DFT results

| formula | system | functional | result |
|---|---|---|---|
| SiHF₂CH₃ + HF → SiHF₃ + CH₄ TS (protolysis, gas phase) | S = 0 pathway | ωB97X-D3(BJ) | length of the developing hydrogen–carbon bond 1.32 angstrom; Mayer bond order of the forming H-C bond 0.44 |
| transition state of the gas-phase protolysis Pt(MeCp)(CH3)3 + PH3 → Pt(MeCp)(CH3)2(PH2) + CH4 | S = 0 pathway | ωB97X-D3(BJ) | length of the developing hydrogen–carbon bond 1.58 angstrom; Mayer bond order of the forming H-C bond 0.28 |
| reactant complex of the gas-phase protolysis ScCp3 + N2H4 → Sc(NH2NH)Cp2 + CpH | singlet state | ωB97X-D3(BJ) | separation of the hydrogen and carbon atoms between which the reaction forms a bond 2.17 angstrom; Mayer bond order for the hydrogen–carbon bond established in the course of the reaction 0.10 |
| the transition state of the gas-phase protolysis Cu(P(CH3)3)Cp + N2H4 → Cu(P(CH3)3)(NH2NH) + CpH | singlet path | ωB97X-D3(BJ) | length of the developing hydrogen–carbon bond 1.21 angstrom; Mayer bond order of the forming H-C bond 0.70 |